Calculated properties

| Crystal | Space group | Case | Functional | Remark | Specific surface energy [J m-2] |
|---|---|---|---|---|---|
| Ba2O | P-3m1 | (11-20) surface | r2SCAN+rVV10 | - | 0.28 |
| CuAlS2 | P-4m2 | (001) surface | r2SCAN+rVV10 | may be polar | 1.71 |